Calculated properties

Crystal, Space group, System, Functional, Calculated E_gap [eV]
AgAuAl, Amm2, -, DFT-LDA, 0.00
CrWN2, R3m, spins 120° spiral, DFT-LDA, 0.00
orthorhombic WAlO4, "Cmmm, #65", "+1.5% uniaxial deformation along [010], cell otherwise fixed", r2SCAN-L, 0.00
tetragonal Zr3GeO8, "I-42m, #121", +0.8% uniaxial deformation along [001], GGA-PBEsol, 4.08